[DFT-r2SCAN] MgCd2Hg2Te5 (Cm), V substituting for Cd (site 2 of 2), 1 in 6: total spin moment per cell = 3 Bohr magnetons, max. atomic spin moment m_s = 2.642 Bohr magnetons
[SG4] Ba1 Ge3 Ir1 (I4mm, No. 107), Pb incorporated on the Ge sublattice (4-fold site), 1 in 15: substitution energy E_sub = 1.0 eV